Experimentally, TiO2 (anatase, I41/amd) has an electron mass of 1 m_e (approximate). At the GGA-PBEsol level, TiO2(B) (space group C2/m) shows an electron effective mass of 2.04 electron masses.

According to PBE+D3(BJ), LaLuAl2O6 (space group No. 121) (under an applied pressure of 6 GPa) has an electron effective mass of 0.71 electron masses.

At the r²SCAN level, MgCd2HgS4 (space group Cm) shows an electron effective mass of 0.17 electron masses.

According to GGA-PBEsol, Y2InN3 (space group No. 139) (remark: doubtful) has an electron effective mass of 0.25 electron masses.

According to r²SCAN, MgCdZn2O4 (space group No. 25) (biaxially strained by -1% in the (100) plane) has an electron effective mass of 0.22 electron masses.

According to DFT-LDA, ordered Sc0.5Ga0.5N (space group No. 8) (remark: doubtful) has an electron effective mass of 0.74 electron masses.

According to GFN1-xTB (tight binding), h-BN (space group P63/mmc) (+2.25% shear strain between [11-20] and [1-100]) has an electron effective mass of 0.71 electron masses.

At the GGA-PBE level, CdHgSnS4 (space group No. 82) shows an electron effective mass of 0.16 electron masses.

According to GLLB-SC, InAlGa2O6 (space group R3) (+3% uniaxial strain along [1-100]) has an electron effective mass of 0.28 electron masses.

At the GGA-PBEsol level, Al2O3 (space group No. 206) (lattice parameters set to Mn2O3 values) shows an electron effective mass of 0.32 electron masses.

According to GGA-PBEsol, SnGe2Si3N8 (space group No. 12) has an electron effective mass of 0.34 electron masses.

At the GGA-PBEsol level, B1 KF shows an electron effective mass of 0.54 electron masses.

In experiments on SiC (phase not stated), the electron mass is 0.6 m_e. According to GGA-PBE, 2H-SiC has an electron effective mass of 0.36 electron masses.

According to PBE+D3, Na5AgF6 (space group No. 10) has an electron effective mass of 0.69 electron masses.

According to GGA-PBE, KScHf2O6 (space group No. 38) (remark: doubtful) has an electron effective mass of 2.03 electron masses.

According to GGA-PBEsol, Ga2Al3BN6 (space group No. 156) has an electron effective mass of 0.28 electron masses.